Simulation summary

MnTi2O4 (I4_1/a, No. 88), (110) surface plane, half a layer of Mn termination above O by r²SCAN+U → specific surface energy 1.23 J/m²
Li3RhH6 (Pnma, No. 62), (001) surface plane, H termination above Li, 2 H and Rh by r²SCAN → specific surface energy 0.47 J/m²